r2SCAN gives the (0 1 0) surface of orthorhombic Cu1 Sc3 in Pnma (8.7 Å film) a surface energy γ of 1.5 J m⁻².
r2SCAN+rVV10+SOC predicts that the (1 0 0) surface of tetragonal Cu1 F3 Tl1 in I4/mcm (8.9 Å film) has a near-Fermi-level density of states (DOS, window half-width ≈ 0.2 eV) of 0.256 states/eV per atom.
r2SCAN+rVV10 gives the neutral iron self-interstitial (Fe_i) in trigonal Ag2 Fe1 O8 Rb1 V2 in P-3 (42-atom cell, from the pure elements) (remark: not the ground state; doubtful: it includes the strain energy of another functional's geometry) a defect formation enthalpy ΔH_f of 1.4 eV.
PBEsol predicts that a sheet of Cu1 F12 V2 has a largest atomic spin magnetic moment of 0.715 Bohr magnetons.
PBEsol gives a barium dopant on a strontium site (BaSr) in orthorhombic Ge4 Mg1 Pd3 Sr2 in C222 (1 in 6) a near-Fermi-level density of states (DOS, window half-width ≈ 0.4 eV) of 0.487 states/eV per atom.
PBEsol predicts that the neutral oxygen vacancy (VO) in monoclinic Ba4 Bi2 O1 in P21/m (28-atom cell) (remark: doubtful) has a cell spin magnetic moment of 0.250 Bohr magnetons and a largest atomic spin magnetic moment of 0.038 Bohr magnetons.
PBEsol gives the neutral molybdenum vacancy (VMo) (next to 12 Fe, 3 Mo and 1 W) in trigonal Fe8 Mo3 W1 in P3m1 (36-atom cell) (remark: doubtful: a reported test of magnetic order or of stability may not show what is said of it) a cell spin magnetic moment of 11.66 Bohr magnetons.
HISS predicts that the (10-10) surface of Sc2Co3Si in P63/mmc (4.3 Å film) has a total magnetic moment per atom of 0.8 μB per atom.
TASK gives a neutral Ge-on-Pd antisite (14-fold site) in La2Pd5Ge2 in P4/mmm (36-atom cell) a near-Fermi-level density of states (DOS, window half-width ≈ 0.4 eV) of 0.355 states/eV per atom.
PBEsol predicts that a neutral scandium-on-platinum antisite (ScPt) (site 2 of 3) in tetragonal Ga3 La2 Pt4 Sc1 in P-4m2 (30-atom cell) has a near-Fermi-level density of states (DOS, window half-width ≈ 0.4 eV) of 0.660 states/eV per atom.
PBEsol gives a copper dopant on a platinum site (CuPt) (site 1 of 4) in tetragonal Pd2 Pt9 Ru1 in P4/mmm (1 in 18) a near-Fermi-level density of states (DOS, window half-width ≈ 0.4 eV) of 1.356 states/eV per atom.
HSE06 gives the neutral oxygen vacancy (VO) (3-fold site) in rhombohedral Bi2 Mn1 O6 Zn1 in R3 (30-atom cell) a calculated widest gap in the density of states around E_F of 1.076 eV, a calculated energy of the lowest unoccupied state relative to the highest occupied state of 0.414 eV, a cell spin magnetic moment of 9 Bohr magnetons and a largest atomic spin magnetic moment of 3.308 Bohr magnetons.
r2SCAN predicts that V substituting for Pb in rock-salt PbTe in Fm-3m (1 in 16) has a unit-cell parameter a of 6.502 angstrom, an average of the 6 shortest interatomic distances from the doping site of 3.013 angstrom and a relative change in volume per atom of -1.553 %.
r2SCAN+D3(BJ) predicts that a vanadium dopant on a germanium site (site 2 of 2) in α-germanium nitride (1 in 12) has a substitution energy E_sub of -1.0 eV.
r2SCAN gives the neutral phosphorus vacancy (VP) (site 3 of 6) in rhombohedral As1 Ga2 In2 P3 in R3m (48-atom cell, from the pure elements) a defect formation enthalpy ΔH_f of 3.1 eV.
PET-OMat-S (machine-learned potential) predicts that the (1 0 0) surface of orthorhombic Ca2 Ir2 Ni1 in Immm (6.5 Å film) has a surface energy γ of 1.2 J m⁻².
HSE06 gives an oxygen dopant on a nitrogen site (ON) in rhombohedral Hf1 N2 Ti1 in R-3m (1 in 14) a near-Fermi-level density of states (DOS, window half-width ≈ 0.4 eV) of 0.321 states/eV per atom.
mTASK predicts that monoclinic As2 Ba2 Ge1 in P21/c has a calculated widest gap in the density of states around E_F of 0.991 eV and a calculated energy of the lowest unoccupied state relative to the highest occupied state of 0.991 eV.
PET-OMat-S (machine-learned potential) gives a neutral Nb vacancy (next to 5 Al, 7 Co and 4 Nb) in NbCoAl in Amm2 (36-atom cell, from the pure elements) a defect formation enthalpy ΔH_f of 2.5 eV.
PBEsol predicts that the (11-20) surface of rhombohedral Cu1 Ir1 S2 in R-3m (3.6 Å film) has a surface energy γ of 0.9 J m⁻².
HSE06 gives the (0 1 0) surface of orthorhombic C5 Ta3 W2 in Immm (8.8 Å film) (remark: doubtful) a WF of 3.8 eV.
r2SCAN predicts that Cu substituting for Ir (site 4 of 4) in VIr8Ni2 in P-1 (1 in 24) has a substitution energy E_sub of 0.5 eV.
r2SCAN+D4 predicts that a neutral Se-on-Bi antisite (site 2 of 2) in Bi2Se3 in P21/m (40-atom cell, Se-rich) has a defect formation enthalpy ΔH_f of 1.1 eV.
r2SCAN-L gives monoclinic C9 Mg2 Nb16 in Cm (far pair) a near-Fermi-level density of states (DOS, window half-width ≈ 0.4 eV) of 0.549 states/eV per atom.
r2SCAN+SOC predicts that the (1 0 0) surface of monoclinic Ag3 Al1 in C2/m (6.0 Å film) has a WF of 4.3 eV.
HSE06 predicts that a manganese dopant on a cobalt site (MnCo) in monoclinic Co1 Si2 Ta2 in C2/m (1 in 6) has a substitution energy E_sub of 1.7 eV.
vdW-DF-cx gives orthorhombic Co4 Mg1 Sc2 Zn1 in Amm2 a near-Fermi-level density of states (DOS, window half-width ≈ 0.4 eV) of 1.022 states/eV per atom.
r2SCAN gives the (11-20) surface of TiCrAlC in P-6m2 (4.4 Å film) a WF of 3.7 eV.
r2SCAN gives the neutral yttrium vacancy (VY) in trigonal La2 Lu3 O9 Y1 in P3m1 (60-atom cell) (remark: doubtful) a cell spin magnetic moment of 3 Bohr magnetons.
MACE-MPA-0 (machine-learned potential) gives tetragonal In2 Sb1 Te1 in P4/mmm a formation energy of -0.2 eV/atom.
r2SCAN+rVV10 predicts that CsCaMnCl6 in C2 (remark: doubtful) has a hole eff. mass (directional harmonic avg.) of 8.587 mₑ.
HSE06 predicts that trigonal Ba3 Hf2 O9 V1 in P-3m1 has a largest atomic spin magnetic moment of 0.870 Bohr magnetons.